crystal  symmetry  system  theory  remark  result
chlorine–tantalum neutral-atom pair in isolation  -  lowest electronic state found, spin-unrestricted  scalar-relativistic MP2  less sure, as one determinant describes the pair poorly; unlike r2SCAN's  net number of unpaired electrons at 2 Å 2
monoclinic scandium rhodium carbide Sc3RhC4  C2/m  r2SCAN structure, axes c < a < b  r2SCAN + Boltzmann transport with a constant mean free path  this method missed its lab check; so anisotropic that a polycrystal's value can lie far from the mean  effective carrier density derived from the magnitude of the averaged Hall coefficient at 295 K 0.482 ×10²² cm⁻³; Hall mobility per nm of mean free path at 295 K 3.18 cm²/(V s)
ZrO2(-111) (monoclinic phase, bare surface)  -  reaction Zr(acac)3* + Hacac(g) → Zr(acac)4* + H* (on O) at a top Zr atom (originally bonded to 6 O), 1.33 nm² cell  rev-vdW-DF2//r2SCAN+rVV10  not checked against measurements; a state may be metastable; crowded by its periodic images  ligand-uptake reaction energy -0.81 eV
low-density a-InGaZnO4 model with ρ = 4.75 g·cm⁻³  -  O atom (bonded to 2 In and 1 Ga; 2.82 Å from the defect) at an O vacancy holding one H (charge -1; as H on metal; the missing O was bonded to 2 In and 1 Ga; nearest metals Ga at 1.6 Å, In at 2.3 Å, Ga at 3.3 Å, In at 3.6 Å and In at 3.7 Å)  r2SCAN  such values missed their lab check; a learned potential made the glass; metals trap two of the electrons, and in HSE06 such forms are almost never as stable as charge +1  C_Q(¹⁷O) 5.14 MHz; quadrupolar asymmetry 0.68
fluorinated monoclinic ZrO2(001) surface with 7.5 bridging F atoms per nm²  -  surface Zr atom (bonded to 4 O and 2 F; 1.1 Å below the surface's top heavy atom; one of 4 alike)  PBEsol ΔSCF on r2SCAN+rVV10 geometries  its lab check passed, but had no case like this; less sure for a transition metal in a compound  Zr 3d5/2 binding energy shift relative to the substrate peak 0.20 eV
reaction Ru(Me-amd)(CO)* → Ru(CO)* + Me-amd* on Ru(10-11)  -  Me-amd: N,N'-dimethylacetamidinate  harmonic transition-state theory on r2SCAN+rVV10//rev-vdW-DF2  the same calculation in rev-vdW-DF2 missed its lab check on barriers  log10 of the reverse rate constant in s⁻¹ at 300 °C, per site at unit coverages 6.9
H at the Σ19 (116)[1-10] STGB in bcc Mo  -  one solute atom per 0.61 nm²  PBEsol  only its sign in r2SCAN was checked against measurements  solute-induced change in the work of separation per solute atom in the Rice-Wang model, lowest-energy site on either fracture surface (negative = embrittling) -0.27 eV
gas-phase dissociative electron attachment e⁻ + Ga(OMe)3 → Ga(OMe)2⁻ + OCH3  -  -  B2GP-PLYP-D3(BJ)//ωB97X-D3(BJ)  not checked against measurements  thermodynamic threshold (T = 0 K) 1.62 eV
titanium mononitride  -  Rh_Ti defect  PBEsol  not checked against measurements  diagonal component of the isotropic elastic dipole tensor, P11 = P22 = P33 (positive for lattice expansion) 3.2 eV
Al-doped HfO2/SiO2 dielectric stack on the (001) surface of silicon  -  O atom (bonded to 2 Si at 1.60 to 1.67 Å with an angle of 137°; 1.6 Å from the defect's centre; 0.2 Å into the Si from the Si/SiO2 interface at the channel's upper face) at a Si dangling bond (backed by two Si and one O) (charge +1; 1.0 Å into the Si from the Si/SiO2 interface at the channel's upper face) in a stack  HSE06 ΔSCF  atoms' shifts narrowly missed their lab check; one small model of the interface; includes this model's interface dipole  O 1s core-level shift relative to the mean binding energy inside the defect-free amorphous SiO2 on the channel's upper face -0.26 eV
AlMe3 adsorbed on hydroxylated hexagonal La2O3(0001), with 10.0 OH per nm²  -  coverage 0.83 per nm², intact  HSE06-D3//r2SCAN+rVV10  not checked against measurements; one of several forms of this termination; counts from the monomer, though the vapour can be largely dimers; the surface is metastable, as it has a lower form; a bond of the surface opens  adsorption energy (negative if bound) -2.41 eV
Si2H6 adsorbed on the Ni/Si-terminated (111) surface of NiSi at an acetylacetonate precoverage of 1.9 nm⁻²  -  1.54 nm² cell, acac: acetylacetonate  rev-vdW-DF2  this method missed its lab check on clean surfaces  adsorption energy E_ads (negative = bound) -0.46 eV
amorphous InGaZnO_x (In/Ga/Zn molar ratio 4/2/3)  -  O atom (bonded to 2 In and 1 Ga; 2.88 Å from the defect) at an O vacancy holding two H (charge 0; as two H on metals; the missing O was bonded to 3 In; nearest metals In at 2.0 Å, In at 2.2 Å, In at 2.3 Å, Ga at 3.0 Å and Zn at 3.1 Å)  HSE06 on r2SCAN geometries  such values missed their lab check; a learned potential made the glass  C_Q(¹⁷O) 4.80 MHz
CaZn2  Imma  r2SCAN structure, axes a < b < c  HSE06  -  vF (Fermi-surface average) 7.89 ×10⁵ m/s
OH-terminated amorphous SiO2 (4.1 OH nm⁻²)  -  reaction O-[C4H12NSi]* + Hf(NMe2)4 → O-Hf(NMe2)3* + [C4H12NSi]NMe2 (Hf(NMe2)4 = tetrakis(dimethylamido)hafnium) at a full inhibitor layer of bis(dimethylamino)dimethylsilane (bound by SiMe2(NMe2)2 + H* → SiC4H12N* + C2H7N; 2.1 per nm²), 1.45 nm² cell, gas at 10 Pa  transition-state theory on HSE06-D3(BJ)//r2SCAN+rVV10  not checked against measurements; one patch of a glass that a learned potential made; the slab has a lower form; with estimated vibrations  log10 of the forward rate constant from the adsorbed state (s⁻¹) at 250 °C -10.2
gas-phase reaction Co(acnac)3 → Co(acnac)2 + acnac  -  acnac: 4-methylamino-3-penten-2-onato  PBE0-D3(BJ)  not checked against measurements; the functionals disagree widely; a ground state's spin is unsure  bond dissociation energy at 298 K (as an enthalpy) 148.3 kJ/mol; ΔS(298 K, 1 bar) for the reaction 285 J/(mol K)
gas-phase reaction SiH3(NMe2) → SiH3 + NMe2  -  -  CCSD(T)//PBE0-D3(BJ)  not checked against measurements  bond dissociation energy at 298 K (as an enthalpy) 375.2 kJ/mol
gaseous SbHF  -  name: fluorohydridoantimony  binary-encounter-Bethe (BEB) theory on Hartree-Fock orbitals with an ωB97M-V threshold  not checked against measurements  maximum total EI cross section 5.52 Å²; electron energy at the ionization cross section maximum 68 eV
F-exchanged β-Si3N4(0001) (initially 6.0 OH and 6.0 NH per nm², 0.7 OH per nm² replaced by F)  -  reaction OH(surface) + HF(g) → F(surface) + H2O(g), 1.50 nm² cell  RPBE//r2SCAN+rVV10  not checked against measurements; the starting surface has a lower form  average reaction energy from zero to this coverage -0.42 eV
formation of [Sb(C3H2O4)(OH)2(H2O)]⁻ and H2O from [Sb(OH)4]⁻ and C3H4O4 in aqueous media  -  ligand, in any protonation state: malonate  DLPNO-CCSD(T)/CBS//B3LYP-D4 plus ωB97M-V/SMD solvation with no outer waters  not checked against measurements, and ωB97M-V/SMD's mean absolute error on binding constants is 8.1 log units  log K value for the reaction at 25 °C 10.3
Al(iPr-amd)Cl2 adsorbed on Al-terminated θ-CuAl2(001)  -  iPr-amd: N,N'-diisopropylacetamidinate  detailed balance with unit sticking on r2SCAN+rVV10//rev-vdW-DF2  the same calculation in rev-vdW-DF2 missed its lab check on binding energies  log10 of the rate constant for desorption in s⁻¹ at 200 °C 6.4; log10 of the rate constant for desorption in s⁻¹ at 300 °C 9.1; log10 of the rate constant for desorption in s⁻¹ at 400 °C 11.0
SiH2F2_ad → SiH2F_ad + F_ad on PtSi (011) (Si-terminated, axes b < a < c)  -  -  rev-vdW-DF2  this method missed its lab check  Ea from the adsorbed reactant 0.66 eV; TS energy vs. gas-phase reactant 0.42 eV
Co(CH3NC(CH3)NCH2) adsorbed on Co/Si-terminated CoSi2(110)  -  -  r2SCAN+rVV10//rev-vdW-DF2  the same calculation in rev-vdW-DF2 missed its lab check  formation energy relative to Co(s), CH4(g), NH3(g) and H2(g) 2.82 eV
gas-phase dissociation Ge(OH)(hfac)⁻ → Ge(OH)⁻ + hfac  -  hfac: hexafluoroacetylacetonato  ωB97M-V//ωB97X-D3(BJ)  not checked against measurements  E_diss at 0 K 5.85 eV